Calculated properties

Compound & Space group & Case & Method & Remark & Isotropic ⁴⁵Sc hyperfine coupling constant A_iso [MHz] & ⁴⁵Sc dipolar hyperfine coupling constant T (A∥ = a_iso + 2T) [MHz] \\
\hline
monoclinic HfO2 & P21/c & Sc on Hf's site next to Si on Hf's site, charge -2, spin 1/2, about C1 symmetry, nucleus: Sc with 7 O at 2.05 to 2.31 Å, part of the defect, 2.88 Å from the atom with the most spin & r2SCAN on HSE06 geometries & transition-metal guests' couplings missed their lab check & 6.60 & 0.76 \\